First-principles data

formula	case	method	remark	result
amorphous In-Ga-Zn oxide (In:Ga:Zn = 3:2:1)	O atom (bonded to 1 In, 2 Ga and 1 Zn; 3.74 Å from the defect) at an O vacancy holding two H (charge +2; as one H on metal and a hydroxyl; the missing O was bonded to 2 In and 1 Zn; nearest metals In at 1.9 Å, Zn at 2.3 Å, In at 2.6 Å, Ga at 2.9 Å and Ga at 3.3 Å)	r2SCAN meta-GGA	such values missed their lab check; a learned potential made the glass	nuclear quadrupole coupling constant C_Q of ¹⁷O 3.52 MHz; quadrupolar asymmetry parameter η_Q 0.64
amorphous In-Ga oxide (In:Ga = 1:5)	O atom (of a hydroxyl; neighbours Ga at 1.96 Å (which has 5 O), In at 2.15 Å (6 O); H at 0.995 Å; 1.0 Å from the defect) at interstitial H (charge +1; as a hydroxyl; nearest metals Ga at 2.4 Å, Ga at 2.5 Å, In at 2.5 Å, Ga at 2.8 Å and Ga at 2.9 Å)	HSE06 on r2SCAN geometries	such values missed their lab check; a learned potential made the glass	nuclear quadrupole coupling constant C_Q of ¹⁷O 5.44 MHz; quadrupolar asymmetry parameter η_Q 0.69
low-density a-InGaZnO4 model with ρ = 5.53 g·cm⁻³	O atom (bonded to 2 In, 1 Ga and 1 Zn; 3.38 Å from the defect) at interstitial H (charge -1; as a hydroxyl; nearest metals Zn at 2.4 Å, Zn at 2.5 Å, Zn at 2.6 Å, In at 3.3 Å and Ga at 3.4 Å)	LAK on r2SCAN geometries	such values missed their lab check; a learned potential made the glass; it may ionize in a larger cell; metals trap two of the electrons, and in HSE06 such forms are almost never as stable as charge +1; includes a lasting rearrangement of the glass	nuclear quadrupole coupling constant C_Q of ¹⁷O 2.30 MHz
amorphous In-Ga-Zn oxide (In:Ga:Zn = 10:1:1)	O atom (bonded to 3 In and 1 Zn at 2.07 to 2.34 Å), defect-free, quenched sample 3	r2SCAN with semicore states	such values missed their lab check; a learned potential made the glass; the sign means little, as η is near 1	nuclear quadrupole coupling constant C_Q of ¹⁷O -1.49 MHz
amorphous In-Ga-Zn oxide (In:Ga:Zn = 2:3:1)	O atom (bonded to 3 In and 1 Ga; 2.52 Å from the defect) at an O vacancy holding one H (charge -1; as H on metal; the missing O was bonded to 1 In and 2 Ga; nearest metals Ga at 2.0 Å, In at 2.1 Å, Ga at 2.2 Å, Ga at 2.6 Å and Ga at 3.4 Å)	HSE06 on r2SCAN geometries	such values missed their lab check; a learned potential made the glass; it may ionize in a larger cell; metals trap two of the electrons, and in HSE06 such forms are almost never as stable as charge +1; the sign means little, as η is near 1	nuclear quadrupole coupling constant C_Q of ¹⁷O 3.60 MHz
a-InGaZnO (In:Ga:Zn = 4:2:3)	O atom (bonded to 2 In and 2 Zn; 2.89 Å from the defect) at interstitial H (charge -1; as H on metal; nearest metals In at 1.8 Å, Ga at 2.3 Å, Ga at 2.7 Å, Zn at 2.8 Å and Zn at 3.0 Å)	r2SCAN meta-GGA	such values missed their lab check; a learned potential made the glass; usually not the lowest form at this charge	nuclear quadrupole coupling constant C_Q of ¹⁷O 2.85 MHz; quadrupolar asymmetry parameter η_Q 0.83
a-InGaZnO (In:Ga:Zn = 1:3:2)	O atom (bonded to 2 Ga and 2 Zn; 3.98 Å from the defect) at an O vacancy holding two H (charge +2; as one H on metal and a hydroxyl; the missing O was bonded to 1 In, 1 Ga and 2 Zn; nearest metals Ga at 1.7 Å, Zn at 2.1 Å, Zn at 2.3 Å, In at 2.8 Å and Ga at 3.5 Å)	r2SCAN meta-GGA	such values missed their lab check; a learned potential made the glass	nuclear quadrupole coupling constant C_Q of ¹⁷O 1.29 MHz; quadrupolar asymmetry parameter η_Q 0.64
a-InGaZnO (In:Ga:Zn = 1:4:1)	O atom (bonded to 2 Ga and 2 Zn; to 2 Ga and 1 Zn without the defect; 3.12 Å from the defect) at an O vacancy holding two H (charge +2; as one H on metal and a hydroxyl; the missing O was bonded to 1 In and 2 Ga; nearest metals Ga at 1.6 Å, Ga at 2.0 Å, In at 2.6 Å, Ga at 3.2 Å and Ga at 3.3 Å)	r2SCAN meta-GGA	such values missed their lab check; a learned potential made the glass	nuclear quadrupole coupling constant C_Q of ¹⁷O -3.78 MHz; quadrupolar asymmetry parameter η_Q 0.14
amorphous gallium zinc oxide with an atomic Ga:Zn ratio of 2:1	O atom (bonded to 2 Ga and 2 Zn at 1.96 to 2.13 Å), pristine, quenched model 2	LAK on r2SCAN geometries	such values missed their lab check; a learned potential made the glass	nuclear quadrupole coupling constant C_Q of ¹⁷O -2.72 MHz
amorphous-phase Ga2O3	O atom (bonded to 3 Ga; 3.80 Å from the defect) at an O vacancy (charge 0; the missing O was bonded to 3 Ga; nearest metals Ga at 1.4 Å, Ga at 1.5 Å, Ga at 2.3 Å, Ga at 3.2 Å and Ga at 3.6 Å)	LAK on r2SCAN geometries	such values missed their lab check; a learned potential made the glass	nuclear quadrupole coupling constant C_Q of ¹⁷O 5.04 MHz
amorphous In-Ga oxide (In:Ga = 3:1)	O atom (bonded to 2 In and 2 Ga; 3.39 Å from the defect) at interstitial H (charge +1; as a hydroxyl; nearest metals Ga at 2.4 Å, In at 2.5 Å, Ga at 2.5 Å, In at 2.5 Å and In at 2.6 Å)	HSE06 on r2SCAN geometries	such values missed their lab check; a learned potential made the glass; the structure isn't a minimum in HSE06	nuclear quadrupole coupling constant C_Q of ¹⁷O 3.09 MHz
amorphous gallium zinc oxide with an atomic Ga:Zn ratio of 1:5	O atom (bonded to 4 Zn; 2.78 Å from the defect) at an O vacancy holding one H (charge -1; as H on metal; the missing O was bonded to 4 Zn; nearest metals Zn at 1.4 Å, Zn at 1.6 Å, Zn at 1.8 Å, Zn at 2.2 Å and Zn at 3.6 Å)	HSE06 on r2SCAN geometries	such values missed their lab check; a learned potential made the glass; metals trap two of the electrons, and in HSE06 such forms are almost never as stable as charge +1	nuclear quadrupole coupling constant C_Q of ¹⁷O -2.25 MHz
a-InGaZnO (In:Ga:Zn = 1:3:6)	O atom (bonded to 1 In and 3 Zn at 1.93 to 2.12 Å), pristine, quenched model 3	r2SCAN meta-GGA	such values missed their lab check; a learned potential made the glass	nuclear quadrupole coupling constant C_Q of ¹⁷O 1.79 MHz; quadrupolar asymmetry parameter η_Q 0.28
a-InGaZnO (In:Ga:Zn = 2:1:1)	O atom (bonded to 1 In, 1 Ga and 1 Zn; 3.48 Å from the defect) at interstitial H (charge +1; as a hydroxyl; nearest metals Zn at 2.5 Å, In at 2.7 Å, In at 2.8 Å, In at 3.2 Å and In at 3.2 Å)	r2SCAN meta-GGA	such values missed their lab check; a learned potential made the glass	nuclear quadrupole coupling constant C_Q of ¹⁷O 5.65 MHz; quadrupolar asymmetry parameter η_Q 0.41
a-InGaZnO (In:Ga:Zn = 1:1:2)	O atom (bonded to 1 In and 3 Zn at 1.94 to 2.21 Å), pristine, quenched model 2	r2SCAN with semicore states	such values missed their lab check; a learned potential made the glass; the sign means little, as η is near 1	nuclear quadrupole coupling constant C_Q of ¹⁷O -2.63 MHz
amorphous indium gallium oxide with an atomic In:Ga ratio of 1:2	O atom (bonded to 3 Ga; 3.94 Å from the defect) at interstitial H (charge -1; as H on metal; nearest metals In at 1.8 Å, Ga at 1.9 Å, Ga at 3.2 Å, In at 3.3 Å and Ga at 3.7 Å)	LAK on r2SCAN geometries	such values missed their lab check; a learned potential made the glass; usually not the lowest form at this charge	nuclear quadrupole coupling constant C_Q of ¹⁷O 6.41 MHz